DFT results

Task: estimate the DFT (r2SCAN) result for C substituting for O in a stack of a-HfO2 and a-SiO2 between TiN(001) electrodes, with 1.7 extra O per nm² (10.6 Å from the electrode's outer plane at interface 1 (with the amorphous HfO2) and 1.6 Å from the boundary between the oxides, in the amorphous HfO2, at a site bonded to 3 Hf, 8.6×10¹³ per cm²) (remark: one site in one model).
Answer: q at EF of the electrode -2 e, number of electrons donated to the metal gate by the defect, Bader partitioning -0.94, carbon Bader charge -1.90 e and d(C–Hf), shortest bond of the C atom 2.100 Å

Task: estimate the LAK result for the N_O substitutional defect in the TiN(001)/m-HfO2(010)/TiN(001) heterostructure with 7.5 O/nm² in excess (7.4 Å from the electrode's outer plane at interface 1, in the monoclinic HfO2, at a site bonded to 3 Hf, 9.4×10¹³ per cm²) (remark: one site in one model).
Answer: q at EF of the electrode -1 e, number of electrons donated to the metal gate by the defect, Bader partitioning -0.34 and nitrogen Bader charge -1.72 e